{"compound": "Ca2Ir2GeSi", "space_group": "P4mm", "method": "hybrid DFT (HSE06)", "calculated band gap [eV]": 0.00}
{"compound": "RbMnO4", "space_group": "Pnma", "method": "hybrid DFT (HSE06)", "calculated band gap [eV]": 3.35}